First-principles data

When a neutral scandium-on-barium antisite defect in intermetallic BaSc2Pt2 (I4/mmm, tetragonal) (25-atom cell) is calculated with HSE06, the density of states within about 0.4 eV of the Fermi level is 0.679 states/eV per atom. We ran v2-sregTM on magnesium vanadium gallium oxide (MgVGaO4) (Imma, orthorhombic) and found that its density of states within about 0.4 eV of the Fermi level is 0.270 states/eV per atom, its spin polarisation near the Fermi level is 98.85 % and its largest spin moment on one atom is 1.786 μB. We ran r2SCAN+D3(BJ) on Ni10As2Te3Se (Amm2) and found that its density of states within about 0.4 eV of the Fermi level is 0.693 states/eV per atom and its energy of mixing from Ni5AsTe2 and Ni5AsSe2 in the I4/mmm structure is 0.613 meV/atom. When a neutral aluminum monovacancy in intermetallic Ti2CuAl3 (P6_3/mmc, hexagonal) (36-atom cell) is calculated with PBEsol, the density of states within about 0.4 eV of the Fermi level is 0.857 states/eV per atom, the spin polarisation near the Fermi level is -7.72 %, the net spin moment of the cell is 6.46 μB and the largest spin moment on one atom is 0.488 μB.